Simulation summary

| formula | space group | case | theory | remark | result |
|---|---|---|---|---|---|
| missing O atom near the interface of noncrystalline SiO2 with the β-Ga2O3(-201) surface | - | d = 1.4 Å from interface 1 into a-SiO2, local coordination 2 × Si | HSE | one site in one model; a metastable level; not converged with the cell's size; this method missed its lab check | transition level above valence band of β-Ga2O3 (+2/+1) 4.03 eV; transition level below conduction band of β-Ga2O3 (+2/+1) 0.16 eV; transition level above valence band of amorphous SiO2 (+2/+1) 4.86 eV; transition level below conduction band of amorphous SiO2 (+2/+1) 2.62 eV |
| amorphous HfO2 with 6.7 OH per nm² | - | reaction O-[C4H12NSi]* + Hf(OtBu)4 → O-Hf(OtBu)3* + [C4H12NSi]OtBu (Hf(OtBu)4 = tetrakis(tert-butoxo)hafnium) at a full inhibitor layer of bis(dimethylamino)dimethylsilane (bound by SiMe2(NMe2)2 + H* → SiC4H12N* + C2H7N; 1.7 per nm²), less one molecule per cell,, 1.19 nm² cell, gas at 10 Pa | transition-state theory on ωB97M-V//r²SCAN+rVV10 | not checked against measurements; crowded by its periodic images; from a constrained structure, not a true saddle; one patch of a glass that a learned potential made; with estimated vibrations | log10 of the net rate per site in s⁻¹, ignoring competing reactions (150 °C) -5.7; log10 of the net rate per site in s⁻¹, ignoring competing reactions (250 °C) -5.0; log10 of the net rate per site in s⁻¹, ignoring competing reactions (350 °C) -5.4 |
| tetragonal (P42/nmc) HfO2 with Gd on 12.5% of the cation sites and Ta on 12.5% of the cation sites | - | stress-free, one quasi-random Hf24Gd4Ta4O64 cell | HSE | the same calculation in r2SCAN+rVV10 missed its lab check; the tetragonal cell is distorted, and is tetragonal only on average | mean static permittivity (at fixed strain) 31.9; lowest principal static permittivity (at fixed strain) 26.1; middle principal static permittivity (at fixed strain) 33.3; highest principal static permittivity (at fixed strain) 36.4 |
| amorphous indium gallium zinc oxide with an atomic ratio of In:Ga:Zn = 1:1:4 | - | Zn atom (bonded to 3 O; 3.84 Å from the defect) at an O vacancy (charge +2; the missing O was bonded to 1 In, 1 Ga and 1 Zn; nearest metals In at 2.3 Å, Zn at 2.5 Å, Ga at 2.7 Å, In at 3.4 Å and In at 3.5 Å) | r²SCAN | not checked against measurements; a learned potential made the glass; without the cell's charged background, about 0.2 eV higher per unit of positive charge; with the core hole its sign may differ | initial-state Zn 1s binding-energy shift (relative to its element's mean in the defect-free film) 0.70 eV; initial-state Zn 1s binding-energy shift (relative to the same atom without the defect) -0.02 eV |
| hydroxylated m-ZrO2(-111) with 4.5 bridging OH/nm² | - | tricarbonyl(trimethylenemethane)ruthenium adsorbed on a full inhibitor layer of acetylacetone (enol) (bound by Hacac + OH* → C5H7O2* + H2O; 3.0 per nm²), supercell area of 1.33 nm² | ωB97M-V//r²SCAN+rVV10 | not checked against measurements | molecular adsorption energy (negative if bound) -0.52 eV |
| B4 zinc monoxide | - | Pt on the Zn site, charge +1, spin 1/2, about Cs symmetry, nucleus: Pt with 5 O at 2.03 to 2.21 Å, part of the defect and with the most spin | r²SCAN on HSE06 geometries | - | net spin on the atom (in its Voronoi cell) 0.561 electrons |
| zirconium trialuminide | I4/mmm | Al lattice sites left vacant at random, D023 phase, concentration of 4% on the Al sublattice, or 2.9 per 100 total lattice sites, no thermal vibrations, isotropic average | r²SCAN + Kubo-Greenwood on PBEsol geometries | not checked against measurements | residual resistivity 56.3 μΩ cm; residual resistivity per defect concentration 20 μΩ cm per % of sites |
| the reaction SiF3I* → SiF3* + I* on Si-terminated MnP-type RhSi(011) (axes b < a < c) | - | - | rev-vdW-DF2 | this method missed its lab check | activation barrier from the adsorbed reactant 0.44 eV; energy of the transition state relative to the gas-phase reactant -0.01 eV |